DFT results

r2SCAN meta-GGA run on amorphous Ga-Zn oxide (Ga:Zn = 1:1), Ga atom (bonded to 4 O; 3.84 Å from the defect) at an O vacancy holding one H (charge +1; as H on metal; the missing O was bonded to 2 Ga and 1 Zn; nearest metals Ga at 1.8 Å, Zn at 2.0 Å, Ga at 3.1 Å, Ga at 3.5 Å and Zn at 3.6 Å) (remark: not checked against measurements; a learned potential made the glass; without the cell's charged background, about 0.2 eV higher per unit of positive charge; with the core hole its sign may differ) finished: Ga 1s BE shift (initial state only) vs. mean Ga BE of the defect-free film = 0.17 eV, initial-state Ga 1s core-level binding energy shift relative to the same atom in the defect-free structure = 0.07 eV
r²SCAN+rVV10 run on (101) surface of α-cristobalite SiO₂ with 4.9 Q³ silanols/nm², loss peak (mostly the O-H stretch of hydrogen-bonded OH bonded to Si; the higher in wavenumber of 2 such) in the infrared difference spectrum (after less before, reacting groups only, field normal to the surface, 20 cm-1 line width) of the step O-Mo(NMe2)3* → O-MoH(NMe2)2* + MeN=CH2 (earlier: Mo(NMe2)4 binds at O-H and loses NMe2 as HNMe2), 1.6 nm² supercell (remark: such values missed their lab check in r2SCAN+rVV10; the product may have lower forms) finished: wave number (harmonic) = 3544 cm-1
ωB97X-D3(BJ) run on the transition state of the gas-phase protolysis NbH3Cp2 + HCOOH → NbH3(HCOO)Cp + CpH, singlet path finished: incipient H–C bond distance = 1.34 Å, MBO of the forming H–C bond = 0.50
rev-vdW-DF2 run on cyclo[C(C)CHCHCHCH] surface species on rhodium (100) finished: shortest C–Rh bond length between adsorbate and surface = 2.02 Å, d_max(C-C) within the adsorbate = 1.48 Å
transition-state theory on HSE06-D3(BJ)//r²SCAN+rVV10 run on clean InAs(001)-β2(2×4), reaction Zn(C2H5)2(g) → ZnC2H5* + C2H5* (dissociative adsorption; ZnC2H5 goes to the As atom and C2H5 to the In atom) at a threefold atom at the trench's edge and the dimer atom that it bears (bare In and bare As), 2.96 nm² cell (remark: r2SCAN+rVV10 missed its lab check on barriers) finished: log10 of the rate constant in s⁻¹ from the adsorbed state at 400 °C = 8.8, log10 of the rate constant in s⁻¹ from the adsorbed state at 550 °C = 9.4, log10 of the rate constant in s⁻¹ from the adsorbed state at 700 °C = 9.8
RPBE run on grain boundary diffusion of Hf along the Σ5 (210)[001] symmetric tilt grain boundary in fcc Ir (remark: the same calculation in r2SCAN missed its lab check) finished: energy penalty for substitutional occupancy by Hf relative to its most stable state there = 0.00 eV, energy of substitutional Hf paired with an Ir-site vacancy, relative to the lowest-energy Hf state there = 0.55 eV, relative stability of the Hf interstitial/interstitialcy (energy above the lowest-energy Hf state there) = 1.56 eV
LDA on r²SCAN+rVV10 geometries run on short-circuited TiN(111)/Pca2_1-ZrO₂(001)/TiN(111) heterostructure with each electrode terminated by its Ti plane, 8 cation planes thick, rock-salt TiN strained to fit the film, abrupt single-domain model, polarization counted from cubic fluorite, with 1/2 N added for each outermost cation at its top interface, polarized toward the top interface (remark: not checked against measurements) finished: out-of-plane electric field E_film (negative if opposed to the polarization P) = -2.1 MV/cm
LAK on r²SCAN geometries run on amorphous oxide with a metal composition of In:Ga:Zn = 3:1:2, O atom (bonded to 1 In and 2 Ga; 2.70 Å from the defect) at an O vacancy (charge 0; the missing O was bonded to 4 In; nearest metals In at 2.0 Å, In at 2.1 Å, In at 2.2 Å, In at 2.6 Å and Ga at 3.5 Å) (remark: such values missed their lab check; a learned potential made the glass; includes a lasting rearrangement of the glass) finished: ¹⁷O C_Q = 4.98 MHz
PBEsol + Landauer transport run on Cu at the coherent Σ3 (112)[11̄0] twin STGB of W (bcc), W-site substitution, solute areal density 1.36 nm⁻² (remark: the same calculation in r2SCAN missed its lab check on pure metals' clean boundaries; the functionals differ widely on the added resistance; may not be converged) finished: ΔγGB (specific resistance change from the clean GB) = 0.099 fΩ m², specific resistance = 1.06 fΩ m², mean electron reflection probability = 49.5 %, Landauer–Büttiker conductance per unit area = 0.4655 ×10¹⁵ S/m²
r2SCAN meta-GGA run on tetragonal SnO₂ (P42/mnm) doped with 5.7×10²⁰ cm⁻³ S (1.04% of the O sites), neutral dopant superlattice, lattice fixed at the undoped r2SCAN value, Cs site, without SOC (remark: not checked against measurements; another form is close in energy, and other methods may prefer it) finished: ratio of free-carrier concentration in the host bands to dopant concentration = 0.00
LAK ΔSCF on r²SCAN geometries run on amorphous oxide with a metal composition of In:Ga:Zn = 1:3:6, O atom (neighbours Zn at 1.90 Å (which has 4 O), Zn at 1.93 Å (4 O), Zn at 2.06 Å (4 O), Ga at 2.06 Å (5 O); 3.17 Å from the defect) at interstitial H (charge -1; as H on metal; nearest metals Zn at 1.7 Å, Zn at 1.9 Å, Zn at 2.0 Å, Zn at 3.1 Å and Zn at 3.4 Å) (remark: not checked against measurements; a learned potential made the glass; usually not the lowest form at this charge; includes a lasting rearrangement of the glass; without the cell's charged background, about 0.2 eV higher per unit of positive charge) finished: O 1s chemical shift in binding energy, referenced to the average of all O sites in the defect-free film = -0.26 eV
PW6B95-D3(BJ)//ωB97X-D3(BJ) run on gas-phase oxidative addition of HI to Rh(Me-amd)(CO) to give RhH(Me-amd)I(CO), Me-amd: N,N'-dimethylacetamidinate (remark: the same calculation in ωB97M-V missed its lab check on transition metals' reaction enthalpies) finished: enthalpy of reaction at 298 K = -170.0 kJ mol⁻¹
r²SCAN molecular dynamics run on bare SnO₂(110) (rutile), recoil ejection of Sn from the surface, Sn atom 1.59 Å below the topmost atom, with 5 Sn-O bonds to the surface, 16.08 eV recoil along the outward surface normal, 1.29 nm² cell, 0 K, single trajectory finished: Sn kinetic energy perpendicular to the surface at 10.17 fs = 14.67 eV, Sn kinetic energy perpendicular to the surface at 21.6 fs = 12.62 eV, Sn kinetic energy perpendicular to the surface at 33.82 fs = 11.04 eV, Sn kinetic energy perpendicular to the surface at 44.66 fs = 9.95 eV, Sn kinetic energy perpendicular to the surface at 58.66 fs = 7.98 eV, Sn kinetic energy perpendicular to the surface at 71.81 fs = 6.11 eV
r2SCAN meta-GGA run on 4H-SiC in P63mc, Be on Si's site next to interstitial O, in its lowest form at each charge (remark: its two charges lie on unlike sites or axes; not checked against measurements) finished: (0/1-) acceptor level above the valence band = 0.86 eV, pressure coefficient of the (0/-1) transition level relative to the valence band maximum = 21 meV/GPa, pressure coefficient of the depth of the (0/-1) charge transition level below the conduction band edge = -19 meV/GPa
r²SCAN+rVV10 run on S-site Sb in free-standing GaS single layer (remark: not checked against measurements) finished: q = 0 formation energy w.r.t. solid Sb and α-S = 2.89 eV
HSE06 on r²SCAN+rVV10 geometries run on Hf₀.₅Zr₀.₅O₂ in the polar orthorhombic Pca2_1 structure with Sr replacing 3.12% of the cations and O vacancies on 1.56% (compensating) and 1.56% (uncompensated) of the O sites, σ = 0, single SQS configuration, Zr₁₆Hf₁₅SrO₆₂ (remark: not checked against measurements) finished: theoretical band-gap energy (counting any defect levels) = 2.30 eV
r2SCAN meta-GGA run on K_Ru in a-Ru₇₀Ta₃₀, mean value over the sites sampled (remark: not checked against measurements; a learned potential made the glass; only 1 site gave a value; sites were chosen for an easy hop of the host's atom) finished: Em into a neighbouring V_Ru = 0.32 eV
r2SCAN meta-GGA run on interstitial Ir in amorphous Si₄O₅N₂, charge q = -1, EF − E_VBM = Eg/2, mean of the per-cell minimum-energy sites (remark: not checked against measurements; a learned potential made the glass) finished: dissolution energy relative to bulk Ir = 2.82 eV, solution energy referenced to the isolated Ir atom = -4.28 eV
r2SCAN meta-GGA run on BN in P63mc, wurtzite structure, in tension along [2-1-10], other stresses relaxed (remark: past the first instability in r2SCAN; on a coarse k-mesh that may miss the band edges) finished: bandgap at the r2SCAN peak stress = 3.12 eV
ωB97M-V/C-PCM//B3LYP-D4 run on acid hydrolysis of the Sn–N bond by aqueous H₃O⁺ in the Sn(OH)₃-NHSn(OH)₃ cluster model of an oxidized tin nitride surface, hydrolytic pathway, 1 M etchant, 3 added explicit waters (remark: this method missed its lab check; rough, as its top isn't a saddle; the metal has fewer neighbors than in many solids, so may react far more easily than its film; the metal may hold too few waters; ωB97M-V's barriers on metals are below measured ones; forms with a further bridge, which can be much lower, were left out) finished: largest free energy barrier at 25 °C measured from the reactants or any preceding minimum = 69.6 kJ mol⁻¹, log10 of the Eyring rate constant per bond (s⁻¹) at 25 °C and 1 M etchant = 0.6
r2SCAN meta-GGA run on TiAl in P4/mmm, L10 structure, in shear on (001) along [110], other stresses relaxed finished: initial shear modulus = 124 GPa
RPBE//r²SCAN+rVV10 run on (100)-oriented Si₀.₅Ge₀.₅ with every surface dimer passivated as Si–OH and Ge–H, on alternate sides of the dimer row, etch step (*GeH)(*Si)2Si(OH) + HF(g) + H2O(g) → (*GeH)(*Si)2SiF + H2O(g) + H2O(g) (HF replacing OH, with H2O as the proton's relay), initial coordination shell of Si: O at 1.66 Å, two Si at 2.35 and 2.36 Å, Ge at 2.47 Å, rupture of the 1.66 Å bond, supercell area 1.22 nm² (remark: r2SCAN+rVV10 missed its lab check on barriers; one random arrangement of the alloy; the saddle covers only part of the step) finished: Ea (from the adsorbed state) = 0.91 eV, ETS (relative to separated reactants) = 0.32 eV, reverse barrier from the adsorbed products = 0.83 eV, ΔE_overall (maximum of later-state minus earlier-state energy, incl. desorption) = 0.91 eV
PBE0-D3(BJ)//ωB97X-D3(BJ) run on the gas-phase protolysis SiHCl2CH3 + HCl → SiHCl3 + CH4 finished: enthalpy of reaction at 298 K = -79.1 kJ mol⁻¹
r2SCAN meta-GGA run on cubic gold (Au) in Fm3̄m, sodium diffusion via vacancies, on the Au sublattice, in a pair with one Au vacancy finished: Q_Bader(Na), lowest-energy state = 0.80 e, Na magnetic moment in the lowest-energy configuration = 0 Bohr magnetons, defect-induced volume change upon relaxation, lowest-energy state = -5.6 Å^3, closest Na-Au contact in the lowest-energy structure = 2.91 Å
PBEsol on r²SCAN geometries run on interstitial Ir in amorphous In₂O₃, EF halfway between the valence and conduction band edges (remark: not checked against measurements; a learned potential made the glass; no lower charge was tried; the cell was lower at charge 0, +1, +2 and +3, which isn't counted) finished: most stable charge state = -1 e
r²SCAN+rVV10 run on unsupported 6-cation-layer HfO₂ (010) slab cleaved from the antipolar Pbca phase, indices for (a, b, c) = (10.0, 5.2, 5.0) Å, substitutional NH on O sites, 2 per 50 Å² on each side (remark: not checked against measurements) finished: ⟨dM–N⟩ for surface μ_4-N = 2.17 Å, avg. Bader charge of surface N (CN = 4) = -1.72 e, ⟨M–NH₂⟩ bond length for surface NH₂ shared by 2 metal centers = 2.24 Å, average net charge from Bader analysis of surface NH₂ attached to 2 metal centers = -0.59 e, ⟨dM–O⟩ for surface μ_2-O = 1.97 Å, avg. Bader charge of surface O (CN = 2) = -1.24 e
TASK run on Mo_Al near the a-Al₂O₃/monolayer MoS₂ interface, site in the amorphous Al₂O₃ film, 2.3 Å off interface 1, CN = 4 (O) (remark: one site in one model; includes a wider rearrangement of the stack; not converged with the cell's size; the same calculation in HSE06 missed its lab check) finished: spacing of the (q/q−1) and (q+1/q) charge transition levels, U_eff = ε(q/q−1) − ε(q+1/q), at q = +2 = 0.54 eV, spacing of the (q/q−1) and (q+1/q) charge transition levels, U_eff = ε(q/q−1) − ε(q+1/q), at q = +1 = 1.03 eV
r²SCAN+rVV10 run on bare GaN(10-10), reaction InMe3 → InMe2* + Me* (dissociative adsorption), 0.99 nm² surface cell finished: ZPE(adsorbed pre-reaction complex) − ZPE(separated reactants) = 0.05 eV, zero-point energy correction to ΔE_rxn (separated reactants → product) = 0.06 eV
BEEF-vdW on rescaled rev-vdW-DF2 geometries run on O out-diffusion at the Co/Si-terminated CoSi(100) surface, oxygen overlayer of 10.3 atoms/nm² (8 per cell), most loosely bound atom migrating from its most stable interstitial site in the top 2.15 Å to its most stable adsorption site, others left adsorbed (remark: not checked against measurements; the highest saddle may be that of a move along the surface; the saddle leads to a state with another adatom moved) finished: Ea (overall, without ZPE) = 0.27 eV
DFT (PBEsol) run on alpha-beryllia, diffusion of beryllium-site lithium via beryllium vacancies, path: the lowest for long-range travel within one plane, charge -3 (remark: the pair may not be bound; a rival form or path lies close; not checked against measurements) finished: migration volume ΔVm = ∂Em/∂P = -0.7 Å^3, ∂Em/∂ε_biax in the (001) plane, tensile strain positive = 2 meV/%, minimum strain derivative of the migration barrier over orientations, uniaxial stress along [100] (tensile strain positive) = -53 meV/%, largest (most positive) strain coefficient of the migration energy among orientations, under uniaxial tension along [100] = 60 meV/%
HSE06 on r²SCAN geometries run on InSb (F-43m) with Mg on 3.12% of the In sites (4.5×10²⁰ cm⁻³), periodic array of neutral dopants, at the undoped r2SCAN+rVV10 lattice, no spin-orbit coupling (remark: not checked against measurements) finished: ΔEV on doping (host-core aligned) = 0.044 eV, spectral weight retained by the valence band edge = 99 %, magnesium character of the valence band edge = 0.2 %, ΔE_CBM (doped minus undoped, host cores aligned) = 0.090 eV, spectral weight retained by the conduction band edge = 96 %, Mg share of the CB edge = 0.3 %
collision theory for hard spheres 5 Å across run on Al(N(CH₃)₂)3 + Cl → Al(CH₃NCH₂)(N(CH₃)₂)2 + HCl in the gas phase (remark: not checked against measurements; no saddle was found, and the real rate may be far lower; the pair may be trapped as a complex) finished: common logarithm of an upper bound on the second-order rate coefficient in cm³ molecule⁻¹ s⁻¹ at 100 °C in the infinite-pressure limit = -9.4, common logarithm of an upper bound on the second-order rate coefficient in cm³ molecule⁻¹ s⁻¹ at 200 °C in the infinite-pressure limit = -9.3, common logarithm of an upper bound on the second-order rate coefficient in cm³ molecule⁻¹ s⁻¹ at 300 °C in the infinite-pressure limit = -9.3, common logarithm of an upper bound on the second-order rate coefficient in cm³ molecule⁻¹ s⁻¹ at 400 °C in the infinite-pressure limit = -9.3